First-principles data

| compound | system | functional | remark | result |
|---|---|---|---|---|
| amorphous InGaZnO4 of low density (5.53 g/cm³) | O atom (bonded to 1 In, 1 Ga and 1 Zn; to 2 In and 1 Zn without the defect; 1.89 Å from the defect) at an O vacancy (charge +2; the missing O was bonded to 2 In, 1 Ga and 1 Zn; nearest metals Ga at 2.0 Å, Zn at 2.0 Å, In at 2.2 Å, In at 2.7 Å and In at 2.8 Å) | LAK on r2SCAN geometries | such values missed their lab check; a learned potential made the glass | quadrupole coupling C_Q of ¹⁷O 5.01 MHz |
| a-In–Ga–Zn–O with cation ratio In:Ga:Zn = 3:1:2 | O atom (bonded to 4 In; 3.11 Å from the defect) at interstitial H (charge +1; as a hydroxyl; nearest metals Zn at 2.2 Å, Ga at 2.5 Å, In at 2.6 Å, In at 2.9 Å and In at 2.9 Å) | r²SCAN | such values missed their lab check; a learned potential made the glass | quadrupole coupling C_Q of ¹⁷O 1.70 MHz; field-gradient asymmetry η 0.84 |